Simulation summary

an α-In2Se3-type monolayer of In2Se3, at -1% biaxial strain, in a form with sixfold metals and the middle anion centred (AbCaB), on the polar form's lattice
functional: GGA-PBEsol
remark: not checked against measurements
total-energy difference E − E(polar): 33.99 meV per 5-atom cell